Compound, Case, Method, Remark, Nuclear quadrupole coupling constant C_Q of ¹⁷O [MHz], EFG asymmetry parameter η
low-density amorphous structure of InGaZnO₄ at 5.53 grams per cubic centimetre, "O atom (bonded to 1 In, 1 Ga and 1 Zn; 2.92 Å from the defect) at an O vacancy holding one H (charge -1; as H on metal; the missing O was bonded to 1 In, 2 Ga and 1 Zn; nearest metals Ga at 1.8 Å, In at 2.5 Å, Ga at 2.5 Å, Zn at 2.7 Å and Zn at 2.9 Å)", r²SCAN, "such values missed their lab check; a learned potential made the glass; it may ionize in a larger cell; metals trap two of the electrons, and in HSE06 such forms are almost never as stable as charge +1; includes a lasting rearrangement of the glass", -4.56, 0.83